Calculated properties

[r2SCAN] (100) Co5Fe2Si surface [#55], d_slab = 4.8 Å: density of states N(E) averaged over approximately EF ± 0.2 eV = 0.557 states/eV per atom, DOS spin polarization near EF = -62.02 %, largest atomic spin magnetic moment = 3.237 μ_B
[HSE06] Rh5Ta4, film, in (100) orientation,, around 8 Å thick, {110} surface in the parent cubic setting, substitutional Co on the outermost Rh sites (remark: doubtful: the result may owe much to the strain of another method's geometry): density of states N(E) averaged over approximately EF ± 0.2 eV = 0.549 states/eV per atom
[LDA+SOC] LaMg2Zn2, film, in (100) orientation,, around 9 Å in thickness, indices relative to the ordered structure's axes, outermost La exchanged for Sc: density of states N(E) averaged over approximately EF ± 0.2 eV = 0.729 states/eV per atom
[PBEsol] Zr4Sn2CN [P-3m1], (11-20) surface, 6.6 Å film: density of states N(E) averaged over approximately EF ± 0.2 eV = 0.675 states/eV per atom
[r2SCAN] (110) CrRh4 surface [#87], d_slab = 12.6 Å (remark: doubtful): density of states N(E) averaged over approximately EF ± 0.2 eV = 1.105 states/eV per atom, DOS spin polarization near EF = 24.64 %, largest atomic spin magnetic moment = 2.926 μ_B
[r2SCAN+SOC] (010) N2TaY surface [#62], d_slab = 6.4 Å: density of states N(E) averaged over approximately EF ± 0.2 eV = 0.450 states/eV per atom
[LDA] Bi3Pd2Sr2, film, in (100) orientation,, slab thickness of about 11 Å, surface indexed in the ordered cell: density of states N(E) averaged over approximately EF ± 0.2 eV = 0.299 states/eV per atom
[r2SCAN] WGe2 (tungsten digermanide) [#139]: density of states N(E) averaged over approximately EF ± 0.2 eV = 0.209 states/eV per atom, mean magnitude of the group velocity on the Fermi surface = 4.682 10⁵ m/s
[HSE06] ScZrRuGa [P4mm], (110) surface, 11.5 Å film: density of states N(E) averaged over approximately EF ± 0.2 eV = 0.533 states/eV per atom
[HSE06] Nb4Ru [#12]: density of states N(E) averaged over approximately EF ± 0.2 eV = 0.593 states/eV per atom
[OFR2] MgPt2In [I4/mmm]: density of states N(E) averaged over approximately EF ± 0.2 eV = 0.267 states/eV per atom, mean magnitude of the group velocity on the Fermi surface = 9.412 10⁵ m/s
[rVV10] α-ruthenium(III) iodide [#148], 2D slab, 2-layer-thick film: density of states N(E) averaged over approximately EF ± 0.2 eV = 1.201 states/eV per atom
[r2SCAN] (001) Bi4Hf5 surface [#87], d_slab = 5.7 Å: density of states N(E) averaged over approximately EF ± 0.2 eV = 0.796 states/eV per atom
[r2SCAN+SOC] Ba2InTe4 [P21/m], (001) surface, 9.3 Å film: density of states N(E) averaged over approximately EF ± 0.2 eV = 0.074 states/eV per atom
[HSE06] (10-10) Ag2AlBa surface [#166], d_slab = 7.9 Å: density of states N(E) averaged over approximately EF ± 0.2 eV = 0.494 states/eV per atom
[LDA] AlAs3In2 [#164]: density of states N(E) averaged over approximately EF ± 0.2 eV = 0.507 states/eV per atom
[PBEsol] (010) Ag7Cu3 surface [#38], d_slab = 6.0 Å (remark: doubtful): density of states N(E) averaged over approximately EF ± 0.2 eV = 0.337 states/eV per atom
[r2SCAN] BaMg2Ag2Ga2 [R-3m], (10-11) surface, 3.9 Å film: density of states N(E) averaged over approximately EF ± 0.2 eV = 0.542 states/eV per atom
[HSE06] (100) FeNi4Pt4 surface [#139], d_slab = 7.8 Å (remark: doubtful: the cells may be in different spin or electronic states, so their differences needn't come from the stated change): density of states N(E) averaged over approximately EF ± 0.2 eV = 0.230 states/eV per atom, DOS spin polarization near EF = -24.18 %, largest atomic spin magnetic moment = 3.540 μ_B
[LDA] Se4SiY5 [#87]: density of states N(E) averaged over approximately EF ± 0.2 eV = 0.424 states/eV per atom
[r2SCAN+rVV10] TiRu3Al2 [Cmmm], (010) surface, 12.7 Å film: density of states N(E) averaged over approximately EF ± 0.2 eV = 0.750 states/eV per atom
[HSE06] (100) Au2Cu2Sn surface [#127], d_slab = 10.4 Å: density of states N(E) averaged over approximately EF ± 0.2 eV = 0.234 states/eV per atom
[r2SCAN+SOC] (100) α-IrV surface [#65], d_slab = 8.6 Å: density of states N(E) averaged over approximately EF ± 0.2 eV = 1.081 states/eV per atom
[PBEsol] Mg3Sc3Y, film, in (0001) orientation,, slab thickness of about 13 Å, surface indexed in the ordered cell: density of states N(E) averaged over approximately EF ± 0.2 eV = 1.718 states/eV per atom